Compound	Symmetry	Case	Method	Remark	CBM depth below vacuum [eV]
ilmenite-type MgSnO3	R-3	(01-12) surface, ending in 2 O over MgSn, from the bulk band edges	r2SCAN	-	3.41
Cu3NbSeS3	R3m, no. 160	(10-11) surface plane, top layer a half-occupied layer of Cu, then 2 S, from the bulk band edges	HSE06	-	2.74
SrMg2Sb2	P-3m1, no. 164	(0001) surface plane, top layer Mg, then Sb, from the bulk band edges	HSE06	-	2.62
SrNiRuO6	C2	(11-1) surface, ending in 0.5 O (out of 2 O) over 2 O and Ni, from the bulk band edges	HSE06	-	5.55
meyerhofferite (CaB3O3(OH)5·H2O)	-	(010) surface plane, top layer H, then O2H, from the bulk band edges	HSE06	-	0.61
Ga3O3(PO4)	R3m	(11-20) surface, ending in GaO over O, from the bulk band edges	r2SCAN	-	4.26
gamma-copper pyrovanadate	-	(001) surface plane, top layer a half-occupied layer of Cu, then O, 2 O and V, from the bulk band edges	r2SCAN	-	5.67
BaSrAuAs	F-43m, no. 216	(111) surface plane, top layer a half-occupied layer of Au, then Sr, from the bulk band edges	HSE06	-	2.52
double perovskite Sr2GdSbO6	-	(001) surface plane, top layer 2 O, then GdSb, from the bulk band edges	r2SCAN	-	1.15
Ge2SeS	Pmc21, no. 26	(012) surface plane, top layer S, then Se and Ge, from the bulk band edges	r2SCAN+rVV10	-	4.27
Ca3CrN3	Cmcm	(010) surface, ending in Ca over Ca2N3, from the bulk band edges	r2SCAN	The ionisation energy lies outside the usual range, so it may be wrong	1.15
Ca2CrN3	P-1, no. 2	(010) surface plane, top layer Ca, then N, from the bulk band edges	HSE06	The ionisation energy lies outside the usual range, so it may be wrong	0.14
CuCdAlS3	Cm, no. 8	(010) surface plane, top layer CuCdAlS3, then CuCdAlS3, from the bulk band edges	r2SCAN	-	3.99
Ba5Hf4S13	I4/mmm, no. 139	(001) surface plane, top layer S, then Ba, from the bulk band edges	r2SCAN+rVV10	-	3.38
Bi2Cu2O2TeSe	P4mm, no. 99	(101) surface plane, top layer Se, then Cu, from the bulk band edges	r2SCAN	-	4.64
RbSbO2	C2/c	(110) surface, ending in Rb over O, from the bulk band edges	r2SCAN	-	0.77
Ca2CrHfO6	P21/c	(10-1) surface, ending in O over O and O, from the bulk band edges	r2SCAN+U	-	4.83
dibismuth trimolybdenum dodecaoxide	P21/c, no. 14	(010) surface plane, top layer O, then 5 O, from the bulk band edges	HSE06	-	4.43
CsFe3(SeO3)2F6	P-3m1, no. 164	(11-22) surface plane, top layer O, then a half-occupied layer of F, O, a half-occupied layer of Se, Fe, a half-occupied layer of F, F, O, O, CsFe and O, from the bulk band edges	r2SCAN+U	-	5.14
Ca4BiSbO	I4mm, no. 107	(110) surface plane, top layer a half-occupied layer of Ca, then Ca2BiSbO, from the bulk band edges	HSE06	-	1.23
SrGeOSe2	P212121, no. 19	(103) surface plane, top layer SrO (out of SrO2Se), then Se, Se, OSe (out of SrO2Se) and GeSe, from the bulk band edges	HSE06	-	3.05
Sr4CaO5	I4/m, no. 87	(310) surface plane, top layer Sr4CaO5, then Sr4CaO5, from the bulk band edges	r2SCAN	-	0.16
CaNb2O4	Pbcm, no. 57	(010) surface plane, top layer Ca, then 4 O, from the bulk band edges	r2SCAN	-	0.44
Bi4In2S9	P-3c1, no. 165	(01-12) surface plane, top layer S, then 2 S, from the bulk band edges	r2SCAN+rVV10	-	4.40
alpha-strontium phosphate	-	(01-15) surface plane, top layer O, then 2 O, from the bulk band edges	r2SCAN	-	0.60
Ag2InBS4	I-4, no. 82	(101) surface plane, top layer Ag, then S, from the bulk band edges	r2SCAN	-	4.18
Sr3ScSb3	P21/c, no. 14	(001) surface plane, top layer Sr, then Sb, from the bulk band edges	r2SCAN+rVV10	-	2.16
Cs2NaC6N9	P63/m, no. 176	(11-20) surface plane, top layer N, then N, 4 C (out of C4N4), 4 N (out of C4N4) and N, from the bulk band edges	HSE06	-	1.56
K2CdSb(SH)S3	P-1, no. 2	(010) surface plane, top layer K, then K and S, from the bulk band edges	HSE06	-	1.29
Te2SeO7	Pmn21	(110) surface, ending in O over O and O, from the bulk band edges	r2SCAN+rVV10	-	3.95
Ba4MnTaO8	Cmmm, no. 65	(111) surface plane, top layer O, then 2 Ba, from the bulk band edges	HSE06	-	0.85
TmWO4Cl	P-1, no. 2	(111) surface plane, top layer Tm, then O, from the bulk band edges	r2SCAN	4f levels left out	3.13